Computed values

At the r2SCAN with HSE06 band edges level, Ag on Mg's site in AgMgGaF6 (P-31c) (remark: further charges may be stable) shows a number of unpaired spins in charge state 0 of 1, a number of unpaired spins in charge state -1 of 0.00 and a number of unpaired spins in charge state -3 of 0.00.